Q: What does PBEsol0 give for GeCl3 in No. 148 (at a pressure of 2 GPa)?
A: The absorption edge at α = 10 μm⁻¹ is 5.621 eV and the optical constant k at λ = 589 nm is 0.000.

Task: estimate the DFT-HSE06 result for YSF in P4/nmm (on the lattice of NdSF).
Answer: absorption edge at α = 10 μm⁻¹ 4.214 eV, optical reflectivity at a wavelength of 589 nm 18.07 %, refractive index at 589 nm 2.479, optical constant k at λ = 589 nm 0.000, refractive index at 193 nm 3.141 and optical constant k at λ = 193 nm 2.028

Task: estimate the DD-r2SCANH result for LiNa2SbSe4 in No. 82 (using the Na2LiPSe4 cell parameters).
Answer: absorption edge at α = 10 μm⁻¹ 3.393 eV, optical reflectivity at a wavelength of 589 nm 17.90 %, refractive index at 589 nm 2.467, optical constant k at λ = 589 nm 0.000, refractive index at 193 nm 2.473 and optical constant k at λ = 193 nm 1.923

Task: estimate the DFT-r2SCAN result for TlSbF8 in No. 38.
Answer: absorption edge at α = 10 μm⁻¹ 4.453 eV, optical reflectivity at a wavelength of 589 nm 6.568 %, refractive index at 589 nm 1.689, optical constant k at λ = 589 nm 0.003, refractive index at 193 nm 1.540 and optical constant k at λ = 193 nm 0.451

Task: estimate the DFT-r2SCAN result for Na3LaAs2 in P-3m1.
Answer: absorption edge at α = 10 μm⁻¹ 1.941 eV, optical reflectivity at a wavelength of 589 nm 41.98 %, refractive index at 589 nm 4.414, optical constant k at λ = 589 nm 1.058, refractive index at 193 nm 0.973 and optical constant k at λ = 193 nm 1.797

Q: What does DFT-HSE06 give for HfNb2WO10 in P4 (at 10 GPa)?
A: The absorption edge at α = 10 μm⁻¹ is 5.157 eV, the optical reflectivity at a wavelength of 589 nm is 13.40 %, the refractive index at 589 nm is 2.155, the optical constant k at λ = 589 nm is 0.000, the refractive index at 193 nm is 2.335 and the optical constant k at λ = 193 nm is 1.168.

Task: estimate the evGW0@PBEsol result for YSiO in No. 166.
Answer: absorption edge at α = 10 μm⁻¹ 2.257 eV, optical reflectivity at a wavelength of 589 nm 32.81 %, refractive index at 589 nm 3.668, optical constant k at λ = 589 nm 0.220, refractive index at 193 nm 1.536 and optical constant k at λ = 193 nm 1.543

Task: estimate the B1WC result for GaAgSO in No. 5 (remark: doubtful: a label or description may not fit the structure that was computed).
Answer: absorption edge at α = 10 μm⁻¹ 3.462 eV, optical reflectivity at a wavelength of 589 nm 18.79 %, refractive index at 589 nm 2.525, optical constant k at λ = 589 nm 0.099, refractive index at 193 nm 2.286 and optical constant k at λ = 193 nm 1.091